First-principles data

We ran HSE06 on Cd6STe5 in No. 156 and found that its strong optical absorption onset E_onset at 10 μm⁻¹ is 2.942 eV, its optical reflectance for 589 nm light is 22.66 %, its n(589 nm) is 2.808, its optical constant k at λ = 589 nm is 0.146, its n(193 nm) is 1.834 and its optical constant k at λ = 193 nm is 2.249.